| Formula | Space group | Functional | Volume per atom [Å³/atom] |
|---|---|---|---|
| YSc₃O₆ | Ia-3 | DFT-PBEsol | 12.4 |